According to r2SCAN+D4+SOC, the point defect Tl<sub>Al</sub> (7-fold site) in orthorhombic SrZn<sub>2</sub>Al<sub>5</sub> (space group Immm, No. 71) (1-in-20 replacement) (remark: doubtful: it includes the strain energy of another functional's geometry) has a substitutional energy of 0.57 eV.
According to HSE, the point defect Sn<sub>Si</sub> in monoclinic Ge<sub>3</sub>SiC<sub>4</sub> (space group Pm, No. 6) (1-in-4 replacement) has a substitutional energy of 0.96 eV.
According to rev-vdW-DF2, the point defect Cu<sub>Pd</sub> (10-fold site) in triclinic Pd<sub>5</sub>S<sub>2</sub> (space group P-1, No. 2) (1-in-20 replacement) (remark: doubtful: it includes the strain energy of another functional's geometry) has a substitutional energy of 0.07 eV.
At the GGA-PBEsol level, the point defect Ag<sub>Ga</sub> in D03 Fe<sub>3</sub>Ga (1-in-8 replacement) shows a substitutional energy of 2.39 eV.